First-principles data

DFT (PBEsol) gives RePt2SSe5 (P3m1) a theoretical band gap of 0.00 eV.
hybrid DFT (HSE06) predicts that HfPt2NiGe2 (P-4m2) has a theoretical band gap of 0.00 eV.
hybrid DFT (HSE06) predicts that V2Pt2S6TeSe (Cm) (lattice fixed to that of Nb2Pt2S6TeSe) has a theoretical band gap of 0.00 eV.
rev-vdW-DF2 predicts that PbGe2Cl6 (C2/m) (-1% strain applied along the [100] axis) has a theoretical band gap of 2.74 eV.